Calculated properties

Calculations on the removal of one surface atom as InI3(g) on InP(110) slab, initially bare, with I surface coverage of 4.1 atoms per square nanometre (surface area of 1.47 nm² per cell) with rev-vdW-DF2//r2SCAN+rVV10 (remark: not checked against measurements; a rebuilt layer, which a real surface needn't reach; an upper bound) yield a removal energy at the easiest site found, with any ligands taken from the surface of 3.29 eV.
Calculations on an Ir atom dissolved interstitially in amorphous Na2Si2O5 (charge state +3, ground-state site in each structural model, averaged over models) with r2SCAN (remark: a learned potential made the glass) yield a Bader charge of Ir of 1.40 e and a total magnetization of 2 Bohr magnetons.
Calculations on the bond-breaking step CH3OH* → CH2OH* + hydrogen adatom on molybdenum (321) with a preadsorbed CO density of 9.0 nm⁻² (in-plane cell area 1.11 nm²) with harmonic transition-state theory on optB88-vdW//rev-vdW-DF2 (remark: the same calculation in rev-vdW-DF2 missed its lab check on clean surfaces' barriers; the layer rearranges into a higher form than its reference, and a lower one may exist; the layer has a lower arrangement that the search missed; the search may have missed a lower arrangement of the layer) yield a common logarithm of the rate constant of the back reaction in s⁻¹ per site, at 300 °C and unit coverages of 3.6.
Calculations on a recoiling Al atom in AlAs (F-43m) (bonded to 4 As, 144-atom cell at 0 K, kicked along [-1 -0.72 0.65], 11° from pointing at a bonded neighbour, on a line that passes 0.5 Å from the As atom 2.4 Å ahead, one trajectory after a recoil of 22.6 eV) with r2SCAN molecular dynamics yield a distance between the recoiling atom and its original site 37.59 fs into the recoil of 1.08 Å, a distance between the recoiling atom and its original site 54.05 fs into the recoil of 0.83 Å, a distance between the recoiling atom and its original site 81.35 fs into the recoil of 1.19 Å, a distance between the recoiling atom and its original site 123.89 fs into the recoil of 2.29 Å, a distance between the recoiling atom and its original site 182.15 fs into the recoil of 2.88 Å and a distance between the recoiling atom and its original site 272.01 fs into the recoil of 2.18 Å.
Calculations on a single Sc impurity in OSG (SiCOH) with a CH3/Si ratio of 1 (charge state +2, ground-state site in each structural model, averaged over models) with r2SCAN (remark: the glass is a bond-switching model) yield a Bader charge of Sc of 1.66 e and a total magnetization of 1 Bohr magnetons.
With HSE06 ΔSCF on r2SCAN+rVV10 geometries, we obtain for an O atom (in CH3O3S; bonded to S) of the adsorbed product of the step OH* + MeSO3H → O3SMe* + H2O on α-cristobalite SiO2(101) surface with 4.9 single silanol groups per nm² (adsorption density 0.61 nm⁻²) (remark: not checked against measurements; the product may have lower forms) a ΔBE(O 1s) relative to gas-phase MeSO3H (O bonded to S) of -0.23 eV.
With RPBE on rescaled r2SCAN geometries, we obtain for F trapped at a vacancy of V in VSi2 (P6222) (remark: not checked against measurements) a log₁₀ c_v for 50% F trapping at 100 °C (c_v in vacancies per host atom) of -36.2, a log₁₀ c_v for 50% F trapping at 400 °C (c_v in vacancies per host atom) of -20.5 and a log₁₀ c_v for 50% F trapping at 800 °C (c_v in vacancies per host atom) of -13.2.
With DD-PBE0 on HSE06 geometries, we obtain for N on O's site next to N on O's site in θ-Al2O3 (C2/m) (charge +1, spin 1/2, on the O site with 3 Al at a mean 1.79 Å and the O site with 3 Al at a mean 1.79 Å, about C2h symmetry, nucleus: Al with 3 O at 1.73 to 1.76 Å and 1 N at 1.99 Å, 1.99 Å from the atom with the most spin, mean of 4 alike) (remark: this charge is never the stable one; the isotropic part lacks core polarization) an a_iso(²⁷Al) of 47.5 MHz and a ²⁷Al dipolar hyperfine coupling b (A_∥ = a_iso + 2b) of 7.48 MHz.